crystal	case	method	Nb 4d share of the extra electron's orbital in the relaxed anion [%]	Cl 3p share of the extra electron's orbital in the relaxed anion [%]	share of the extra electron's orbital in the relaxed anion that lies outside the free atoms' occupied shells [%]	root-mean-square radius of the extra electron's orbital in the relaxed anion [Å]
gaseous NbCl5(py)	name: pentachloro(pyridine)niobium	ωB97M-V//ωB97X-D3(BJ)	69	24	6	1.7